formula  symmetry  case  functional  remark  defect formation enthalpy ΔHf [eV]
Mo4S5Te3  Pm  neutral Mo_Te defect (site 1 of 3), 24-atom cell, from the pure elements  DFT-LDA  doubtful: it includes the strain energy of another functional's geometry  4.9
Ta3Nb8  C2/m  neutral Ta-on-Nb antisite (next to 3 Nb and 5 Ta), 33-atom cell, Ta-rich  GGA-PBEsol  -  0.0
ZrTi3O8  P-4m2  neutral Ti vacancy (site 2 of 2), 48-atom cell, from the pure elements  optPBE-vdW  doubtful: it includes the strain energy of another functional's geometry  15.3
Ca3La5Se8  R-3m  neutral La vacancy (site 3 of 3), 32-atom cell, from the pure elements  GGA-PBEsol  -  2.1